| Compound | Case | Method | Remark | Result |
|---|---|---|---|---|
| hydroxylated α-cristobalite SiO$_2$(101) (single silanols, 4.9 OH/nm²) | C atom (in C4H10AlO; bonded to 3 H and Al) of the adsorbed product of the step O-H* + AlMe2(OiPr) → O-AlMe(OiPr)* + CH4, surface coverage 0.61 nm⁻² | r2SCAN+rVV10 | the product may have lower forms | length of the shortest carbon–hydrogen bond 1.09 Å; length of the longest carbon–hydrogen bond 1.10 Å; interatomic distance between bonded C and Al atoms 1.94 Å; Δz above the uppermost heavy atom of the adsorbate-free surface 2.3 Å |
| Mo(110) (clean surface) | C atom (in C5H15N2Si; bonded to 3 H and Si) of reacted SiMe2(NMe2)2 (split into C5H15N2Si (on Mo) and CH3 (on Mo)), surface coverage 0.89 nm⁻² | r2SCAN+rVV10 | other products may be lower | length of the shortest carbon–hydrogen bond 1.09 Å; length of the longest carbon–hydrogen bond 1.10 Å; interatomic distance between bonded C and Si atoms 1.90 Å; Δz above the uppermost heavy atom of the adsorbate-free surface 3.2 Å |
| O(2×2)/Ru(0001) surface with hcp-site O at 1/4 ML coverage | C atom (bonded to 3 H and Al; one of 2 alike) of intact adsorbed AlHMe2, surface coverage 0.99 nm⁻² | r2SCAN+rVV10 | partly dissociated, with a bond stretched by over 18%; at best metastable, as a reacted form is lower | length of the shortest carbon–hydrogen bond 1.09 Å; length of the longest carbon–hydrogen bond 1.10 Å; interatomic distance between bonded C and Al atoms 1.96 Å; Δz above the uppermost heavy atom of the adsorbate-free surface 2.3 Å |